Computed values

orthorhombic Nb1 Ni6 Zr1 (#25), (100) facet, spin-unpolarized | PBEsol | surface energy 2.34 J/m2